| Crystal | Case | Functional | Remark | Result |
|---|---|---|---|---|
| LaS on AlN(0001) | - | r2SCAN with HSE06 band edges | this method failed its lab check | electron barrier 0.55 eV; hole barrier 5.06 eV |
| ZrSiS (001) (P4/nmm)/ZnGa2Se4 (001) (I-4) | - | r2SCAN+rVV10 with HSE06 band edges | this method failed a lab check: a barrier's change between two metals on one substrate | electron barrier 1.68 eV; hole barrier 0.74 eV |
| Rh2Sn/GaN (10-10) | - | r2SCAN with HSE06 band edges | this method failed its lab check | electron barrier 1.60 eV; hole barrier 1.56 eV |
| Tl (10-10)/1L ZrS2 | - | r2SCAN+rVV10 with HSE06 band edges | this method failed a lab check: a barrier's change between two contacts, against spectra | electron barrier 0.276 eV; hole barrier 1.71 eV |
| 4H-SiC–Zr0.8Y0.2O1.9 interface | - | r2SCAN with hybrid band edges | a learned potential made the glass; this method failed a lab check: barrier for electrons | electron barrier 0.37 eV |
| Pd (111)/YF3 (010) interface | - | r2SCAN+rVV10 with HSE06 band edges | - | electron barrier 4.35 eV |
| YB12/InGaP2 (001) | - | r2SCAN with HSE06 band edges | this method failed its lab check | electron barrier 0.34 eV; hole barrier 1.39 eV |
| Ho/InAlP2 (001) | - | r2SCAN with HSE06 band edges | this method failed a lab check: a barrier's change between two contacts on one III–V crystal; this method failed a lab check: a barrier's change between two nitrides or other such compounds on Si or Ge; 4f levels left out | electron barrier 0.49 eV; hole barrier 1.74 eV |
| PtSi on Si(110), with segregated B | - | r2SCAN with HSE06 band edges | this method failed its lab check | electron barrier 0.89 eV; hole barrier 0.23 eV |
| GaN–Ta0.8Mg0.2O1.34N0.57 interface | - | r2SCAN with hybrid band edges | a learned potential made the glass; this method failed a lab check: barrier for electrons | electron barrier 0.698 eV |
| YCu5/CdZnTe2 (001) | - | r2SCAN with HSE06 band edges | this method failed its lab check | electron barrier 0.28 eV; hole barrier 1.20 eV |
| monolayer α-In2Se3 (octahedral In down) on Bi(01-12) | - | r2SCAN+rVV10 with HSE06 band edges | this method failed a lab check: a barrier's change between two contacts, against spectra | electron barrier -0.424 eV; hole barrier 1.961 eV |
| LaCd (100) (Pm-3m)/ZrCoBi (100) (F-43m) | - | r2SCAN+rVV10 with HSE06 band edges | this method failed a lab check: a barrier's change between two metals on one substrate | electron barrier 0.29 eV; hole barrier 1.00 eV |
| PdBi2/1L WSi2N4 | - | r2SCAN+rVV10 with HSE06 band edges | this method failed a lab check: a barrier's change between two contacts, against spectra | electron barrier 0.72 eV; hole barrier 1.974 eV |
| Nb3Si2 (110) (P4/mbm)/Al4CO4 (110) (Cmc2_1) | - | r2SCAN+rVV10 with HSE06 band edges | this method failed a lab check: a barrier's change between two metals on one substrate | electron barrier 2.10 eV; hole barrier 3.11 eV |
| MoN/α-Ga2O3 (11-20) | - | r2SCAN with HSE06 band edges | this method failed its lab check | electron barrier 0.32 eV; hole barrier 4.30 eV |
| Ni2B on Si(111) | - | r2SCAN with HSE06 band edges | this method failed its lab check | electron barrier 0.52 eV; hole barrier 0.60 eV |
| RhTe2/1L PtSe2 | - | r2SCAN+rVV10 with HSE06 band edges | this method failed a lab check: a barrier's change between two contacts, against spectra | electron barrier 0.832 eV; hole barrier 0.91 eV |
| PtCoO2 (01-12) (R-3m)/HfS2 (0001) (P-3m1) | - | r2SCAN+rVV10 with HSE06 band edges | this method failed a lab check: a barrier's change between two metals on one substrate | electron barrier 0.27 eV; hole barrier 1.58 eV |
| TiGe2/α-Ga2O3 (0001) | - | r2SCAN with HSE06 band edges | this method failed its lab check | electron barrier 0.43 eV; hole barrier 4.20 eV |
| Sr (10-11) (P6_3/mmc)/MgTe (10-10) (P6_3mc) | - | r2SCAN+rVV10 with HSE06 band edges | this method failed a lab check: a barrier's change between two metals on one substrate | electron barrier 0.80 eV; hole barrier 2.31 eV |
| amorphous Ga0.8Sc0.2O1.5 on 4H-SiC | - | r2SCAN with hybrid band edges | a learned potential made the glass; this method failed a lab check: barrier for electrons | electron barrier -0.609 eV |
| Sn_Ge at the NiGe(010)/Ge(001) interface | 1.55×10¹⁴ per cm² | DFT-HSE06 | an idealized interface; the same calculation in r2SCAN failed its lab check | electron barrier 0.62 eV; hole barrier 0.13 eV |
| monolayer PdSe2 on TaSe2 | - | r2SCAN+rVV10 with HSE06 band edges | this method failed a lab check: a barrier's change between two contacts, against spectra | electron barrier 1.674 eV; hole barrier 0.571 eV |